{"compound": "near-interface O vacancy in GeO2/Ge(001)", "system": "interface 2, depth 0.9 Å into a-GeO2, 2 germanium neighbors", "method": "HSE06", "remark": "one site in one model; one charge is only metastable; this method missed its lab check; includes rebonding", "vertical level above valence band of Ge (charge -1 to 0) [eV]": 0.01, "relaxation energy after the vertical transition (charge -1 to 0) [eV]": 1.95, "mass-weighted displacement ΔQ between the charge states (0/-1) [amu^½ Å]": 18.0}